Simulation summary

At the vdW-DF3-opt1 level, the (110) surface of Sc5ZrIn4 [P4/mmm] (9.3 Å film) (remark: doubtful: it includes the strain energy of another functional's geometry) shows a surface energy of 1.25 J/m2. At the optB88-vdW level, ZnZr₂O [No. 63] shows a density of states within about 0.4 eV of the Fermi level of 0.531 states/eV per atom. At the HSE06 hybrid DFT level, the Sc₆TeO₁₂ (112̄0) surface [No. 148] (9.2 Å film) shows a theoretical smallest direct gap of 4.659 eV. At the r2SCAN meta-GGA level, Rh₂FeSe₄ [No. 2] shows a largest spin moment on one atom of 3.297 μB.